First-principles data

[PBEsol] Ti₆ScB₄N₅ in R3m: magnetic moment per atom = 0.0 μ_B/atom
[r2SCAN] SnAl₂Cu₁₃S₁₆ in I-42m: magnetic moment per atom = 0.0 μ_B/atom
[r2SCAN+rVV10] InGe2SbTe6 in R3: magnetic moment per atom = 0.0 μ_B/atom
[r2SCAN] Be₆B in R-3: magnetic moment per atom = 0.0 μ_B/atom
[HSE06] BeCP₂ in I-42d: magnetic moment per atom = 0.0 μ_B/atom
[r2SCAN+rVV10] NaPrSnSe3 in P3m1 (remark: 4f moments left out): magnetic moment per atom = 0.0 μ_B/atom
[r2SCAN+rVV10] ZnIn2NF5 in Pmn21: magnetic moment per atom = 0.0 μ_B/atom
[optB86b-vdW] InSbS₃ in P2₁/m: magnetic moment per atom = 0.0 μ_B/atom
[HSE06] TiGe₃O₈ in Pmmm: magnetic moment per atom = 0.0 μ_B/atom
[vdW-DF3-opt2] Al₂Na₂GeSb in P4mm: magnetic moment per atom = 0.0 μ_B/atom
[r2SCAN] Ga₄BaO₇ in C2/c: magnetic moment per atom = 0.0 μ_B/atom
[r2SCAN] Zn₃BaO₄ in Cmcm: magnetic moment per atom = 0.0 μ_B/atom
[r2SCAN] MoGa₂N₄ in R-3: magnetic moment per atom = 0.0 μ_B/atom
[r2SCAN+rVV10] Bi₃Pd₂ in I4/mmm: magnetic moment per atom = 0.0 μ_B/atom
[HSE06+D3] beta-gallium oxide in C2/m: magnetic moment per atom = 0.0 μ_B/atom
[r2SCAN+rVV10] tetragonal silicon disulfide in I-42d: magnetic moment per atom = 0.0 μ_B/atom
[r2SCAN] Na₇CN₂ in C2/m: magnetic moment per atom = 0.0 μ_B/atom
[r2SCAN+rVV10] Mg4Se3S in R-3m: magnetic moment per atom = 0.0 μ_B/atom
[HSEsol] In₂BaSe₄ in Fddd: magnetic moment per atom = 0.0 μ_B/atom
[r2SCAN+U] HoCu3CrTi3O12 in P1 (remark: 4f moments left out): magnetic moment per atom = 0.0 μ_B/atom
[r2SCAN] Ti₄AlSi₂N₈ in R3m: magnetic moment per atom = 0.0 μ_B/atom
[r2SCAN] V₂Ti₃O₆ in C2/m: magnetic moment per atom = 0.2 μ_B/atom
[r2SCAN+rVV10] SnMg₂S₄ in P2/m: magnetic moment per atom = 0.0 μ_B/atom
[r2SCAN] CuFeSe2 in P-42m: magnetic moment per atom = 0.0 μ_B/atom